DFT results

| Formula | Symmetry | System | Theory | Result |
|---|---|---|---|---|
| CaAu4Bi4 | #87 | - | hybrid DFT (HSE06) | density of states N(E) averaged over approximately E_F ± 0.2 eV 0.288 states/eV per atom |
| MnPtNiGa | #216 | under 4 GPa pressure | DFT (r2SCAN) | density of states N(E) averaged over approximately E_F ± 0.2 eV 0.583 states/eV per atom; mean Fermi speed 5.163 10⁵ m/s; DOS spin polarization near E_F -41.35 %; largest local spin magnetic moment μ_spin 3.826 μ_B |